formula  symmetry  case  functional  remark  surface energy [J/m²]  measured
Ru2PtNi  P4mm  (110)-oriented surface, 7.6 Å thick film  MACE-MPA-0 (machine-learned potential)  -  2.4  -
PtSn4  Ccce  (001)-oriented surface, 12.8 Å thick film  r2SCAN  doubtful: it includes the strain energy of another functional's geometry  0.7  -
Nb2GeS  Imm2  (010)-oriented surface, 3.5 Å thick film  PET-OMat-S (machine-learned potential)  -  1.7  -
Nb2AsP  Pmm2  (100) surface, 5.1 Å film  PET-OMAD-S (machine-learned potential)  -  2.5  -
SnCd2Se2Te  P-3m1  (11-20) surface, 4.2 Å film  PBEsol  -  0.3  -
InAlO3  P6_3/mmc  (10-10)-oriented surface, 11.3 Å thick film  PBE+D3  doubtful: it includes the strain energy of another functional's geometry  1.3  -
MnP-type WP  Pnma  (001)-oriented surface, 12.5 Å thick film  PBE  -  2.1  -
rock-salt HfN  Fm-3m  (001) surface, 20.4 Å film  PBEsol  doubtful: it includes the strain energy of another functional's geometry  1.8  -
CoNiSi2  Pmn2_1  (010)-oriented surface, 5.2 Å thick film  PBEsol  -  2.8  -
TlBiSeTe  R3m  (11-20) surface, 6.6 Å film  PBEsol  -  0.5  -
wurtzite CdTe  P6_3mc  (10-10)-oriented surface, 11.8 Å thick film  LDA  -  0.3  -
TiO2  Pnma  (001)-oriented surface, 13.5 Å thick film  Buckingham (force field)  -  0.7  TiO2 (rutile, P42/mnm): mean surface energy 2.2 J/m² (surface enthalpy)
rock salt ScN  -  (001)-oriented surface, 20.1 Å thick film  revPBE  doubtful: it includes the strain energy of another functional's geometry  1.0  -
NaKCl2  R-3m  (11-20) surface, 8.5 Å film  PBE  -  0.2  -
ordered Mg0.5Cd0.5S  P4/mmm  (110)-oriented surface, 15.9 Å thick film  r2SCAN  doubtful: it includes the strain energy of another functional's geometry  0.4  -
Fe2CoAu  Pmmm  (110)-oriented surface, 4.3 Å thick film  PET-OMat-S (machine-learned potential)  -  1.5  -
ScVC2  R-3m  (10-10)-oriented surface, 3.5 Å thick film  PET-OMat-S (machine-learned potential)  -  2.0  -
TaCo3  R-3m  (0001)-oriented surface, 10.3 Å thick film  r2SCAN  doubtful: it includes the strain energy of another functional's geometry  2.3  -
NaMo3Se3  P6_3/m  (0001)-oriented surface, 4.5 Å thick film  PBE  doubtful: it includes the strain energy of another functional's geometry  0.9  -
Sc2Pt  Pnma  (001)-oriented surface, 16.5 Å thick film  PBEsol  doubtful: it includes the strain energy of another functional's geometry  1.5  -
ThCu2Ge2  I4/mmm  (100) surface, 4.1 Å film  PBEsol  -  1.6  -
D022 NbPd3  I4/mmm  (100)-oriented surface, 3.9 Å thick film  r2SCAN  doubtful: it includes the strain energy of another functional's geometry  2.1  -
MgHg3ZnTe5  Imm2  (100) surface, 9.1 Å film  PET-OMat-S (machine-learned potential)  -  0.2  -
In2AlP2Sb  Imm2  (010) surface, 6.4 Å film  r2SCAN  -  0.7  -
Ga3N2As  Imm2  (100)-oriented surface, 5.1 Å thick film  MACE-MPA-0 (machine-learned potential)  -  0.6  -
Ni2AlSb  Pmm2  (110)-oriented surface, 7.2 Å thick film  PET-OMat-S (machine-learned potential)  -  0.6  -
Ni3IrGe2Si2  I4mm  (100)-oriented surface, 11.6 Å thick film  PBE  -  1.0  -
bcc Fe  Im-3m  (001) surface, 4.2 Å film  PBE  -  2.5  Fe (Im-3m): mean surface energy 2 J/m²
MgLa6In  Cm  (010) surface, 3.8 Å film  PBE  -  0.8  -
MnP-type ZrTe  -  (001)-oriented surface, 14.1 Å thick film  LDA  doubtful: it includes the strain energy of another functional's geometry  1.4  -
NbSiC2  P6_3mc  (10-10)-oriented surface, 13.7 Å thick film  LDA  -  1.7  -
InC  P6_3/mmc  (0001)-oriented surface, 12.5 Å thick film  PET-MAD-S 1.6 (machine-learned potential)  -  0.5  -